Calculated properties

formula & space group & case & theory & remark & ionization potential (IP) [eV] \\
\hline
Ru$_{2}$SrBa$_{3}$O$_{9}$ & C2/c & (0 1 0) face & r²SCAN & - & 2.83 \\
indium(III) fluoride (InF$_{3}$) & C2/m & (0 0 1) face & r²SCAN & - & 10.47 \\
yttrium mononitride (YN) & F$\bar{4}$3m & (1 1 0) face & r²SCAN & - & 3.02 \\
ScCsTe$_{2}$ & P6$_{3}$/mmc & (0001) face & r²SCAN & - & 1.16 \\
praseodymium indate perovskite & - & (1 2 1) face & r2SCAN+rVV10 & 4f levels left out & 6.11 \\
Ga$_{2}$SrTe$_{2}$Se$_{2}$ & Cccm & (0 1 1) face & r2SCAN+rVV10 & - & 5.94 \\
Mo$_{2}$PrKO$_{8}$ & C2/c & (0 0 1) face & r²SCAN & 4f levels left out & 7.11 \\
lithium rhodanide (LiSCN) & Pnma & (0 1 1) face & r²SCAN & - & 6.33 \\
Na2Ni7O14 & P-1 & (01-1) surface & r2SCAN+U & - & 4.38 \\
ABW-type FeCsSiO$_{4}$ & - & (1 0 0) face & r2SCAN+U & - & 5.22 \\
CsSbTeO6 & P312 & (0001) surface & r²SCAN & - & 5.37 \\
palladium pyrophosphate (Pd$_{2}$P$_{2}$O$_{7}$) & C2/c & (0 0 1) face & r²SCAN & - & 6.97 \\
double perovskite MnNiTb$_{2}$O$_{6}$ & - & (1 1 1) face & r2SCAN+U & 4f levels left out & 6.14 \\
(110)-oriented Hg1 Se4 Si1 Sr1 surface & #40 & - & r2SCAN+rVV10 & - & 5.80 \\
thortveitite-type scandium pyrogermanate & - & (1 1 0) face & r²SCAN & - & 7.68 \\
VMnCuO$_{4}$ & Cmcm & (0 1 0) face & r2SCAN+U & - & 6.31 \\
LaGaTe2 & P21/m & (011) surface & r²SCAN & - & 4.78 \\
AuGd$_{3}$O$_{6}$ & P$\bar{1}$ & (1 $\bar{1}$ 0) face & r²SCAN & - & 5.88 \\
MgB$_{2}$C$_{2}$ & Pnnm & (0 1 0) face & r2SCAN+rVV10 & - & 2.66 \\
β-tellurium dioxide & Pbca & (0 0 1) face & r2SCAN+D4 & - & 6.09 \\
Bi$_{2}$Sr$_{3}$Te$_{2}$S$_{4}$ & R$\bar{3}$m & (0001) face & r2SCAN+rVV10 & - & 5.90 \\
Sr$_{4}$Se$_{3}$S & R$\bar{3}$m & (01$\bar{1}$8) face & r2SCAN+rVV10 & - & 4.72 \\
Zn$_{2}$BaO$_{3}$ & Cmc2$_{1}$ & (0 1 0) face & r²SCAN & - & 4.78 \\
Ba3Zn3(TeO6)(PO4)2 & P321 & (10-10) surface & r2SCAN+rVV10 & - & 5.65 \\